Simulation summary

We ran DFT-LDA on a neutral C interstitial in ZrPtIn5 [P4/mmm] (28-atom cell, from the pure elements) (remark: doubtful: it includes the strain energy of another functional's geometry) and found that its formation enthalpy is 2.64 eV. We ran optB88-vdW on the neutral point defect Si_{Mg} in MgLaAgSi2 [I-4m2] (25-atom cell, chemical potentials of the pure elements) (remark: doubtful: it includes the strain energy of another functional's geometry) and found that its formation enthalpy is 1.22 eV. When the neutral point defect Cl_{i} in Na2ScTlCl6 [R3] (40-atom cell, chemical potentials of the pure elements) is calculated with r2SCAN meta-GGA, the formation enthalpy is 0.55 eV. We ran rev-vdW-DF2 on a neutral In-on-Cu antisite (site 4 of 4) in AgCu3In [P-1] (30-atom cell, from the pure elements) (remark: doubtful: it includes the strain energy of another functional's geometry) and found that its formation enthalpy is 0.66 eV. We ran HSE06 hybrid DFT on the neutral point defect He_{i} in Ba2ZrS2Te2 [I4/mmm] (35-atom cell, chemical potentials of the pure elements) and found that its formation enthalpy is 0.59 eV. We ran MACE-MPA-0 (machine-learned potential) on the neutral point defect Va_{Co} (6-fold site) in GdCo4B [P6/mmm] (36-atom cell, chemical potentials of the pure elements) and found that its formation enthalpy is 0.79 eV. We ran BEEF-vdW on the neutral point defect Va_{Ge} (site 2 of 3) in Y2Cu3GaGe4 [P-4m2] (30-atom cell, chemical potentials of the pure elements) (remark: doubtful: it includes the strain energy of another functional's geometry) and found that its formation enthalpy is 0.43 eV. We ran r2SCAN meta-GGA on the neutral point defect Va_{Fe} in LaFeO3 (lanthanum ferrite) [Imma] (40-atom cell, chemical potentials of the pure elements) and found that its formation enthalpy is 2.96 eV.